At the rev-vdW-DF2 level, solid Y(C13H28N3)3 (C13H28N3 has SMILES CC(C)N=C([N-]C(C)C)N(C(C)C)C(C)C) (molecular solid in P21/c, primitive cell of 4 formula units, assumed to pack like the corresponding cerium compound) shows an average Y–N bond length of 2.386 Å, an intermolecular d_min(H···H) of 2.09 Å, a smallest intermolecular C–H separation of 2.77 Å and an intermolecular d_min(C···C) of 3.45 Å.